First-principles data

According to rev-vdW-DF2, an ordered monolayer of the alkyne C20H38 (R-C≡CH → RCC* + ½ H2, R = octadecyl) on Ru(0001) (clean surface) (3.97 molecules per nm², 1 per cell) (remark: this kind of calculation missed its lab check) has a height of the monolayer's topmost atom above that of the uncoated surface, excluding hydrogen atoms of 17.8 Å.
According to RPBE//rev-vdW-DF2, the (011) surface plane of platinum silicide (PtSi) (Pnma, No. 62) (outer planes as cut: Pt2/Si2/Si2/Pt2 at depths of 0.0/0.9/1.9/2.7 Å, axes: 5.7 × 3.6 × 6.0 Å) (remark: not checked against measurements) has a work function of 4.8 eV. In experiments on PtSi (Pnma), the work function is 5.4 eV (approximate mid-value of reported values).